Computed values

At the DFT-r2SCAN level, MgAs2 (I4122) (+5.4% shear strain between [110] and [001]) shows a theoretical band gap of 1.14 eV. At the DFT (LDA) level, InTlCaBr2Cl2 (Cm) (remark: doubtful: it relaxed to a cell whose proportions differ from the given one's by over 8%) shows a volume of 27.4 Å³ per atom. At the PET-MAD-S 1.6 (machine-learned potential) level, Ga3Al2As4Sb (Cm) (remark: without LO-TO splitting) shows a highest zone-center phonon frequency of 361 cm⁻¹. At the DFT-PBEsol level, Ge4RuP4 (P1) (ε_biax = +1.5% in the (001) plane) shows a volume of 18.2 Å³ per atom. At the AM05 level, Cd2SiGeP2Bi2 (C2) shows an energy of mixing from CdGePBi and CdSiPBi in the I212121 structure of -1.312 meV/atom. At the DFT-PBEsol level, Al2AuPt3Y2 (P3m1) shows a formation energy of -1.08 eV per atom. According to r2SCAN+D3(BJ), Au2S2IBr (P1) has a density of 6.914 g/cm³, a mean distance to the nearest neighbour of 2.343 Å, a mean distance from Br to its nearest neighbour of 2.483 Å and a mean distance from I to its nearest neighbour of 2.634 Å. According to DFT-PBEsol, CdAuAgMgCa (C222_1) has a formation energy of -0.39 eV per atom.